Computed values

Within r2SCAN on HSE06 geometries, the complex formed by hafnium-site silicon and a missing oxygen atom in o-hafnia (Pca2$_{1}$, no. 29) (charge +1, spin 1/2, on the O site with 4 Hf at a mean 2.18 Å, about C1 symmetry, nucleus: O with 4 Hf at 2.12 to 2.32 Å, 4.11 Å from the atom with the most spin) (remark: the electron may be partly the host's own; the sign means little, as η is near 1) is found to have a quadrupole coupling eQVzz/h of ¹⁷O of -1.16 MHz.